Simulation summary

GGA-PBEsol gives a Sb-on-S substitution (3-fold site) in AlMo4S8 (I-4m2) (1 in 16) (remark: doubtful: the smearing may have much effect on the result) a net spin moment of the cell of 0.000 μB and a largest spin moment on one atom of 0.000 μB.

GGA-PBEsol predicts that a Sb-on-Se substitution (site 1 of 3) in ordered CdS0.5Se0.5 (P3m1) (1 in 9) (remark: doubtful: the moment doesn't fit the electron count, so bands are partly filled on this k-mesh) has a net spin moment of the cell of 0.556 μB and a largest spin moment on one atom of 0.110 μB.

PBE+D3(BJ) predicts that a neutral Te-on-Bi antisite (site 3 of 4) in Bi4Sb2Te5Se (P3m1) (36-atom cell) (remark: doubtful) has a net spin moment of the cell of 0.287 μB and a largest spin moment on one atom of 0.033 μB.

mBJ predicts that neutral interstitial Li in boron nitride (P-6m2) (48-atom cell) (remark: doubtful) has a net spin moment of the cell of 1 μB and a largest spin moment on one atom of 0.345 μB.

optB88-vdW predicts that a Sb-on-Ge substitution in SnGeSi2O8 (C2) (1 in 4) has a net spin moment of the cell of 1 μB and a largest spin moment on one atom of 0.315 μB.

GGA-PBEsol predicts that N substituting for O (site 3 of 3) in Ta2O5 (Cmmm) (20% N) has a net spin moment of the cell of 1 μB and a largest spin moment on one atom of 0.640 μB.

GGA-PBE predicts that a neutral Sc vacancy in rock-salt ScN (Fm-3m) (32-atom cell) has a net spin moment of the cell of 1.002 μB and a largest spin moment on one atom of 0.083 μB.

r²SCAN predicts that a neutral N monovacancy (site 3 of 6) in Al2InN3 (P3m1) (48-atom cell) (remark: doubtful) has a net spin moment of the cell of 0.250 μB and a largest spin moment on one atom of 0.011 μB.

WC gives a neutral Ti monovacancy (site 1 of 2) in ordered Hf0.25Ti0.75O2 (C222) (36-atom cell) a net spin moment of the cell of 4 μB and a largest spin moment on one atom of 0.856 μB.

rVV10 gives the neutral vacancy (site 2 of 2) in 2H graphite (carbon) (36-atom cell) (remark: doubtful: the moment doesn't fit the electron count, so bands are partly filled on this k-mesh) a net spin moment of the cell of 1.578 μB and a largest spin moment on one atom of 0.163 μB.

revTPSS gives C substituting for N (next to 3 Al) in Al3V3N8 (R3) (6.25% C) a net spin moment of the cell of 1 μB and a largest spin moment on one atom of 0.233 μB.

GGA-PBE predicts that a Sn-on-Al substitution in AlZnScO4 (R3m) (1 in 4) (remark: doubtful) has a net spin moment of the cell of 0.122 μB and a largest spin moment on one atom of 0.035 μB.

GGA-PBEsol gives an O-on-N substitution (next to 2 Ge and 1 Si) in ordered Ge2.5Si0.5N4 (I-4) (6.25% O) a net spin moment of the cell of 0.926 μB and a largest spin moment on one atom of 0.195 μB.

GGA-PBE gives a Ge-on-Sb substitution in In3As2Sb (I-4m2) (1 in 5) (remark: doubtful) a net spin moment of the cell of 0.492 μB and a largest spin moment on one atom of 0.063 μB.

RPBE predicts that an As-on-Se substitution in ordered PbS0.75Se0.25 (I4/mmm) (1 in 4) (remark: doubtful) has a net spin moment of the cell of 0.000 μB and a largest spin moment on one atom of 0.000 μB.

SCAN gives a neutral Te-on-Ge antisite in alpha-germanium monotelluride (32-atom cell) a net spin moment of the cell of 0.039 μB and a largest spin moment on one atom of 0.010 μB.

GGA-PBE gives a neutral C monovacancy (site 5 of 6) in PbSi5C6 (P3m1) (36-atom cell) (remark: doubtful) a net spin moment of the cell of 0.322 μB and a largest spin moment on one atom of 0.027 μB.

GGA-PBE predicts that the neutral Si self-interstitial in elemental silicon (P-3m1) (36-atom cell) (remark: doubtful) has a net spin moment of the cell of 0.126 μB and a largest spin moment on one atom of 0.011 μB.

GGA-PBEsol predicts that a neutral Si vacancy in GeSiO4 (Cmmm) (24-atom cell) (remark: doubtful: the moment doesn't fit the electron count, so bands are partly filled on this k-mesh) has a net spin moment of the cell of 3.656 μB and a largest spin moment on one atom of 0.307 μB.

GGA-PBE predicts that a Si-on-Ga substitution (site 2 of 3) in Al2Ga3In3As8 (P3m1) (1 in 9) (remark: doubtful) has a net spin moment of the cell of 0.103 μB and a largest spin moment on one atom of 0.013 μB.

LDA gives a neutral Al monovacancy (4-fold site) in Al3La3N2O6 (Cm) (28-atom cell) a net spin moment of the cell of 3 μB and a largest spin moment on one atom of 0.784 μB.

GGA-PBE predicts that a neutral H interstitial in Ge3Si6C (Cm) (30-atom cell) (remark: doubtful) has a net spin moment of the cell of 0.000 μB and a largest spin moment on one atom of 0.000 μB.

GGA-PBE predicts that a neutral Ge monovacancy (site 1 of 3) in Sn5SiGe6 (P31m) (36-atom cell) (remark: doubtful) has a net spin moment of the cell of 0.250 μB and a largest spin moment on one atom of 0.073 μB.

GGA-PBEsol predicts that a Ge-on-Bi substitution (site 2 of 2) in AlFeBi2O6 (R3) (1 in 8) (remark: not the ground state) has a net spin moment of the cell of 19 μB and a largest spin moment on one atom of 3.928 μB.